Simulation summary

Calculations on Co substituting for Ga in gallium arsenide (GaAs) (charge -1, spin 3/2, about Td symmetry) with HSE06 yield a net spin on all the As atoms of 0.27 electrons, a net spin on all the Co atoms of 2.58 electrons and a net spin on all the Ga atoms of 0.15 electrons.